First-principles data

Task: estimate the the study of a defect (r²SCAN, against HSE06's band edges, with one trapped carrier's self-interaction removed) result for sodium at the strontium position (Na_Sr) in Ga2Sr3O6 (space group I4/mmm).
Answer: dopant formation energy at mid-gap 0.80 eV

Task: estimate the G0W0 with spin-orbit coupling result for Sn2CaO3 (space group Pnma).
Answer: calculated E_g 2.71 eV

Task: estimate the r²SCAN+rVV10 result for PdCd8In15Ge8As32 (space group I-4).
Answer: maximum on-site magnetic moment 0.52 μB, saturation magnetisation μ_0M_s 0.00 T, magnitude of the spin polarisation P at the Fermi energy 0.00 % and min(E_non-FM) − E_FM -42 meV per magnetic atom

Q: What does r2SCAN give for AlY2Ge (space group Amm2)?
A: The formation energy from the elements is -0.80 eV per atom.

Q: What does r2SCAN give for LaMgAg (space group P-62m)?
A: The bulk modulus B_0 is 50 GPa.

Task: estimate the r²SCAN, against HSE06's band edges result for selenium at an interstitial site (Se_i) in Sn3In4O12 (space group P-1).
Answer: deepest defect level measured from the nearest band edge 1.35 eV

Task: estimate the r2SCAN result for oxygen at an interstitial site (O_i) in ZnSc2N (space group Cmcm).
Answer: E_bind (single O interstitial) 5.38 eV, lattice volume expansion due to a single oxygen interstitial 2.7 Å³ and change in total magnetic moment of the cell on adding one O atom 0.00 μB

Q: What does r2SCAN give for a (112)-oriented surface of Sn7Cu5 (space group I4mm)?
A: The surface energy σ is 0.50 J m⁻².

Q: What does HSE06 give for SrAs2S4 (space group P1)?
A: The calculated E_g is 2.17 eV.

Task: estimate the r2SCAN result for interstitial N in Eu5Al9 (space group R-3m).
Answer: E_bind (single N interstitial) 1.65 eV, lattice volume expansion due to a single nitrogen interstitial -2.3 Å³ and change in total magnetic moment of the cell on adding one N atom 0.77 μB

Task: estimate the r2SCAN result for a (331)-oriented surface of half-Heusler CoVSb.
Answer: surface energy σ 1.39 J m⁻²

Q: What does r2SCAN give for Mn2Co3Al (space group Cmmm) (elements: Al and Co)?
A: The lowest Al–Co antisite pair formation energy is 0.36 eV.

Task: estimate the r²SCAN+rVV10 result for a (100)-oriented surface of Zr2Se (space group Pnnm).
Answer: WF 3.92 eV

Q: What does PBEsol give for a (010)-oriented surface of Sc3As2Se (space group Immm)?
A: The WF is 3.55 eV.

Q: What does r2SCAN give for Al2NiNd (space group Cmcm)?
A: The bulk modulus B_0 is 88 GPa.

Q: What does RPBE give for a (001)-oriented surface of TaZrN (space group P4/nmm) (slab: large)?
A: The DFT-RPBE adsorption energy E_ads of H is 0.27 eV, the DFT-RPBE adsorption energy E_ads of N is 1.29 eV and the RPBE adsorption energy difference E_ads(H) − E_ads(N) is -1.016 eV.